Computed values

- monoclinic HfO2 (space group P21/c), interstitial O, net spin 0 μB at charge 0 and 1 μB at charge -1: DD-r2SCAN (remark: a lower electronic state was found; one charge is never the lowest (negative U); from an extrapolated curve; such values missed their lab check) E(q = -1, R_eq of q = 0) − E(q = -1, R_eq of q = -1) 3.98 eV